DFT results

4H-SiC, Be(Si), at the h site of Si, total magnetic moment 1 μ_B for q = -1 and 0 μ_B for q = -2 | DD-r2SCAN (remark: such values missed their lab check) | emission FWHM at 0 K for electron capture in charge state -1: 0.54 eV
Si–O bond cleavage in Si(OH)F2-OSiH3 (a cluster model of SiO2) by F⁻ in aqueous solution, 3 extra explicit H2O, [etchant] = 1 M, associative pathway | ωB97M-V/C-PCM//B3LYP-D4 (remark: this method missed its lab check) | maximum Gibbs energy rise from the reactants or any minimum to a later transition state at 25 °C: 69.2 kJ mol⁻¹ | log₁₀(k_TST/s⁻¹) per bond (25 °C, [etchant] = 1 M): 0.7
gaseous GaH3(NMe3)⁻, doublet, in loosely held pieces, anion of: trihydrido(trimethylamine)gallium | ωB97X-D3(BJ) (remark: the ion is at best metastable) | Hirshfeld charge on Ga: -0.27 e | Hirshfeld N_α − N_β for the Ga atom: 0.84
amorphous 3:2:1 indium-gallium-zinc oxide, In atom (bonded to 5 O; to 6 O without the defect; 2.28 Å from the defect) at an O vacancy (charge 0; the missing O was bonded to 3 In and 1 Ga; nearest metals Ga at 1.4 Å, In at 1.8 Å, In at 2.3 Å, In at 2.9 Å and Ga at 3.7 Å) | DFT (r2SCAN) (remark: not checked against measurements; a learned potential made the glass; the structure isn't a minimum in HSE06; with the core hole its sign may differ) | initial-state ΔBE(In 1s) vs. the In mean in the defect-free film: 0.21 eV | initial-state In 1s core-level binding energy shift relative to the same atom in the defect-free structure: 0.32 eV
first intermediate in the aqueous cleavage of the In-O bond of In(OH)F(H2O)-OIn(OH)2(H2O) (a cluster model of In2O3) by H2O2 (keeping its O-O bond), 3 further explicit waters, etchant at 1 mol/L, a path on which the metal first binds the new group; at this point: with the bond whole and a new group other than water on the metal | B3LYP-D4/C-PCM | r(In–O_leaving): 2.181 Å
2H-WS2, Bi(W) | hybrid DFT (HSE06) (remark: not converged with the cell's size; spin-orbit coupling matters here, and is left out; a lower state may be missing; this method missed its lab check) | (0/1-) CTL above the VBM: 0.28 eV | (0/1-) CTL below the CBM: 1.31 eV
aqueous ligand substitution [IrCl4(H2O)2]⁻ + Cl⁻ → [IrCl5(H2O)]²⁻ + H2O | DLPNO-CCSD(T)/CBS//B3LYP-D4 plus ωB97M-V/SMD solvation with no outer waters (remark: the same calculation in ωB97M-V/SMD missed its lab check; the method's mean absolute error on like measurements is 9.5 log units) | log K for binding at 25 °C: 4.8
gas-phase reaction Al(CH3CH(CH2)CH3)2(iPr-amd) → Al(CH3CH(CH2)CH3)(iPr-amd)(CH3) + CH3CHCH2, iPr-amd: N,N'-diisopropylacetamidinate | r2SCAN+rVV10//PBE0-D3(BJ) (remark: not checked against measurements) | ΔH_rxn at 298 K: 82.3 kJ mol⁻¹
TiNi2Cu intermetallic [Pmmn], r2SCAN-relaxed structure, a < c < b | hybrid DFT (HSE06) | mean Fermi velocity v_F: 5.83 ×10⁵ m/s
the reaction SiClI* → SiI* + Cl* on Ni-terminated δ-Ni2Si(100) (axes b < a < c) | harmonic transition-state theory on optB88-vdW//rev-vdW-DF2 (remark: the same calculation in rev-vdW-DF2 missed its lab check on barriers; a bond is so stretched that an adsorbate may be little more than its pieces) | log10 of the site-normalized backward rate constant in s⁻¹ at unit coverages, 300 °C: 7.3
polar orthorhombic (Pca21) HfO2 with Ba on 3.12% of the cation sites and compensating vacancies on 1.56% of the O sites, (001) film, equibiaxial strain -2%, one SQS realization (Hf31BaO63), lowest unconstrained path found for polarization switching in 32 f.u. | DFT (r2SCAN) (remark: not checked against measurements; the path passes a structure below both polar states) | polarisation switching barrier: 30.9 meV per formula unit
an O vacancy with added N near the interface of amorphous Al2O3 on amorphous SiO2, 1.2 Å into the amorphous Al2O3 from interface 1 | hybrid DFT (HSE06) (remark: one site in one model; a nearby site is lower; a lower state of another sort isn't counted; includes a wider rearrangement of the stack; a lower structure may be missing; not checked against measurements) | E_b(N) at constant q = +2 (vs. free N atom, E_b > 0 means bound): 2.65 eV | energy released on binding a free N atom, with the Fermi level at the valence-band maximum of amorphous Al2O3: 2.65 eV | binding energy of N relative to a free N atom (positive if bound), Fermi level at midgap of amorphous Al2O3: 4.86 eV
titanium bromide (TiBr4) [Pa-3] | RPBE//rev-vdW-DF2 (remark: not checked against measurements) | ΔE_f (from solid Ti and Br₂ gas): -1.25 eV atom⁻¹
reaction Ta((CH3)3CN)(N(CH3)2)3* → Ta((CH3)3CN)(CH3NCH2)(N(CH3)2)2* + H* on Si-terminated TaSi2(10-12) | harmonic transition-state theory on optB88-vdW//rev-vdW-DF2 (remark: the same calculation in rev-vdW-DF2 missed its lab check on barriers) | log₁₀ of the forward rate constant k_f (s⁻¹) at 200 °C: 0.1 | log₁₀ of the forward rate constant k_f (s⁻¹) at 300 °C: 2.3 | log₁₀ of the forward rate constant k_f (s⁻¹) at 400 °C: 3.8 | log10 of the site-normalized backward rate constant in s⁻¹ at unit coverages, 300 °C: 0.2 | reactive sticking coefficient at 300 °C (log10): -0.2
Ir at an Ru site in a-Ru72B28, site-averaged | DFT (r2SCAN) (remark: not checked against measurements; a learned potential made the glass; sites were chosen for an easy hop of the host's atom) | binding energy to a neighboring Ru vacancy (positive = attractive): 0.07 eV | activation barrier for a jump into an adjacent vacant Ru site: 0.77 eV
the gas-phase dissociation InCl(NH2) → InCl + NH2 | CCSD(T)//ωB97X-D3(BJ) (remark: not checked against measurements) | dissociation energy at 0 K: 0.89 eV
amorphous In-Zn oxide (In:Zn = 1:1), O atom (bonded to 4 Zn; 2.82 Å from the defect) at an O vacancy (charge 0; the missing O was bonded to 1 In and 3 Zn; nearest metals Zn at 1.5 Å, Zn at 1.7 Å, Zn at 1.7 Å, Zn at 2.7 Å and In at 3.0 Å) | HSE06 on r2SCAN geometries (remark: such values missed their lab check; a learned potential made the glass; it may ionize in a larger cell; includes a lasting rearrangement of the glass) | C_Q(¹⁷O): -2.02 MHz
low-density a-InGaZnO4 (ρ = 5.53 g/cm³), hydroxyl's O at interstitial H (charge -1; with two electrons trapped on metals) | HSE06 ΔSCF on r2SCAN geometries (remark: a learned potential made the glass; without the cell's charged background, about 0.2 eV higher per unit of positive charge; some sites may ionize in a larger cell; some sites aren't minima in HSE06; most sites include a lasting rearrangement of the glass; most sites are probably less stable than at charge +1) | mean core-level binding-energy shift ΔE_B of O 1s (4 sites bonded to 1 In and 1 Ga, zero at the O average of the defect-free film): 1.31 eV | mean shift in O 1s core-electron binding energy (ΔCEBE) across the 3 sites whose first coordination shell is 1 In, 1 Ga and 1 Zn, measured from the O average in the defect-free film: 1.68 eV | mean core-level binding-energy shift ΔE_B of O 1s (3 sites bonded to 1 In and 1 Zn, zero at the O average of the defect-free film): 0.59 eV
amorphous SiO2 with 4.1 OH per 100 Å² of surface, Mo(CO)6 adsorbed on a full inhibitor layer of butyltrihydroxysilane (bound by Si(nBu)(OH)3 + H* → SiC4H11O2* + H2O; 2.8 per nm²), less one molecule per cell,, lateral cell area 1.45 nm², under 10 Pa of gas | transition-state theory on rev-vdW-DF2//r2SCAN+rVV10 (remark: not checked against measurements; one patch of a glass that a learned potential made; the slab has a lower form; with estimated vibrations) | log10 θ_eq of the intact molecule at 250 °C, neglecting reactions: -7.0
short-circuited Au(001)/BaTiO3(001)/Au(001) capacitor with a tetragonal P4mm film, 17 cation planes thick, ending in TiO2, fcc Au strained to fit the film, abrupt single-domain model | RPBE on r2SCAN+rVV10 geometries (remark: the same calculation in HSE06 missed its lab check; sensitive to the k-mesh; carriers spilled into the film in r2SCAN+rVV10, so barriers and fields reflect a pinned band edge, not the interface) | electron barrier height for polarization directed away from the interface: -0.10 eV | Schottky barrier for electrons Φ_Bn (P toward the contact): -0.26 eV | hole SBH at the interface on the tail side of the polarization vector: 1.98 eV | p-type SBH (polarization into the interface): 2.14 eV
barium rhodium silicide (BaRh2Si2) [P21/c], r²SCAN geometry, b < c < a setting | HSE06 + Boltzmann transport with a constant relaxation time (remark: the same calculation in r2SCAN missed its lab check on Hall coefficients for a constant mean free path; the mean Hall coefficient's sign depends on the scattering that is assumed; so anisotropic that a polycrystal's value can lie far from the mean) | ordinary ⟨R_H⟩ (295 K, B → 0, orientation average): -0.144 ×10⁻¹⁰ m³/C
Al–Cd pair (neutral atoms, isolated), head-on impact, CM-frame energies, lowest electronic state obtained | scalar-relativistic PBE0 (remark: not checked against measurements) | turning-point distance for a collision energy of 1 eV: 2.124 Å | turning-point distance for a collision energy of 3 eV: 1.901 Å | turning-point distance for a collision energy of 10 eV: 1.591 Å | turning-point distance for a collision energy of 30 eV: 1.294 Å | turning-point distance for a collision energy of 100 eV: 1.011 Å | turning-point distance for a collision energy of 300 eV: 0.774 Å
gaseous CoH2F⁺, quartet, rearranged, cation of: fluorodihydridocobalt | ωB97X-D3(BJ) | harmonic wave number ν̃ of vibration 1 of 6 in order of increasing energy: 128 cm^-1 | harmonic wave number ν̃ of vibration 2 of 6 in order of increasing energy: 191 cm^-1 | harmonic wave number ν̃ of vibration 3 of 6 in order of increasing energy: 727 cm^-1 | harmonic wave number ν̃ of vibration 4 of 6 in order of increasing energy: 796 cm^-1 | harmonic wave number ν̃ of vibration 5 of 6 in order of increasing energy: 1056 cm^-1 | harmonic wave number ν̃ of vibration 6 of 6 in order of increasing energy: 3955 cm^-1
Re–Au pair (neutral atoms, isolated), lowest state identified, spin-unrestricted SCF | scalar-relativistic r2SCAN | twice the total spin projection (2S_z) at 0.45 Å: 0.00 | twice the total spin projection (2S_z) at 0.5 Å: 2 | twice the total spin projection (2S_z) at 0.6 Å: 2 | twice the total spin projection (2S_z) at 0.7 Å: 4 | twice the total spin projection (2S_z) at 0.8 Å: 4 | twice the total spin projection (2S_z) at 0.9 Å: 4